Q: What does SevenNet-0 (machine-learned potential) give for full-Heusler Ru2MnSb?
A: The c11 is 233.5 GPa, the c12 is 187.6 GPa and the c44 is -11.34 GPa.

Q: What does DFT (r2SCAN) give for TaK3Se4 in I-42m?
A: The c11 is 21.01 GPa, the c12 is 13.15 GPa, the c13 is 13.88 GPa, the c33 is 18.34 GPa and the c44 is 0.09 GPa.

Q: What does DFT (PBEsol) give for CdPb2SeO6 in Fm-3m (remark: doubtful: the cell is unstable against strain in DFT)?
A: The c11 is 229.3 GPa, the c12 is 96.48 GPa and the c44 is -100.5 GPa.

Task: estimate the MACE-MPA-0 (machine-learned potential) result for Co2NbSi in Fm-3m.
Answer: c11 247.5 GPa, c12 267.5 GPa and c44 21.25 GPa

Task: estimate the MACE-MPA-0 (machine-learned potential) result for InAgAuCo in F-43m (remark: not the ground state).
Answer: c11 103.9 GPa, c12 111.3 GPa and c44 47.02 GPa

Task: estimate the PET-MAD-S 1.6 (machine-learned potential) result for Al5W2Ta in P4/mmm (remark: doubtful: the cell is unstable against strain in DFT).
Answer: c11 140.4 GPa, c12 207.3 GPa, c13 105.3 GPa, c33 238.8 GPa and c44 82.34 GPa

Q: What does DFT (PBEsol) give for RhHf3 in Pm-3n (remark: doubtful: the cell is unstable against strain in DFT)?
A: The c11 is 202.8 GPa, the c12 is 123.4 GPa and the c44 is -36.96 GPa.

Task: estimate the SevenNet-l3i5 (machine-learned potential) result for Al2Co4NbTa in P4/mmm.
Answer: c11 258.7 GPa, c12 125.4 GPa, c13 194.7 GPa, c33 186.9 GPa and c44 66.76 GPa